When an In atom (bonded to 5 O; 3.98 Å from the defect) at an O vacancy holding two H (charge +2; as one H on metal and a hydroxyl; the missing O was bonded to 1 In, 1 Ga and 1 Zn; nearest metals Ga at 1.8 Å, In at 2.1 Å, Zn at 2.6 Å, Ga at 3.1 Å and Zn at 3.8 Å) in InGaZnO4 (amorphous, low density, 4.75 g/cm³) is calculated with HSE06 on r2SCAN geometries (remark: such values missed their lab check, which had only other elements; a learned potential made the glass), the ¹¹⁵In quadrupolar coupling constant C_Q is 448 MHz.